First-principles data

compound, system, theory, remark, result
outward N diffusion step at the RhAl(110) surface terminated by Al and Rh, "N coverage 5.3 nm⁻² (4 per cell), least strongly bound atom, lowest-energy site at depth 2.15–4.3 Å → lowest-energy subsurface site at depth ≤ 2.15 Å, others stay on the surface", BEEF-vdW on rescaled rev-vdW-DF2 geometries, "not checked against measurements; not the effective barrier, as the route passes a lower minimum that would trap the atom", E_TS − E_IS without zero-point energy 0.70 eV
"β-Si₃N₄ (101̄0) slab, initially bare and then modified by exchanging 2 N for 3 O (3.0 per nm²)", "recoil ejection of Si from the surface, outward normal recoil of Si (1 Si-N, 3 Si-O surface bonds, depth 1.04 Å below the top atom), cell area 1.32 nm², 0 K", r2SCAN meta-GGA, -, d(Si–N) for the bond to the surface before the kick 1.74 Å; mean d_Si-O to the surface prior to the kick 1.68 Å; pre-kick Bader charge of the kicked Si 3.16 e; mean Bader charge ⟨q_N⟩ of its bonding partners before the recoil -2.28 e; mean Bader charge ⟨q_O⟩ of its bonding partners before the recoil -1.60 e
reaction Zr(N(CH3)2)3(Cp)* + H* → Zr(N(CH3)2)2(Cp)* + HN(CH3)2* on Si-terminated ZrSi2(021) (axes c < a < b), -, RPBE//rev-vdW-DF2, this method puts whole depositions too far uphill, reaction energy at infinite separation of the adsorbed species -0.19 eV
bare monoclinic ZrO2(-111), "surface Zr atom (bonded to 6 O, and to F of the adsorbate; 1.3 Å below the adsorbate-free surface's top heavy atom) beside reacted SiMe3F (split into C3H9Si (on O) and F (on Zr)), coverage 0.75 per nm²", r2SCAN ΔSCF on r2SCAN+rVV10 geometries, "its lab check passed, but had no case like this; other products may be lower; less sure for a transition metal in a compound", Zr 3d5/2 binding energy shift relative to the substrate peak 0.12 eV; initial-state contribution to the Zr 3d5/2 core-level shift relative to the substrate peak -0.03 eV; final-state term of ΔE_B(Zr 3d5/2) relative to the substrate peak 0.15 eV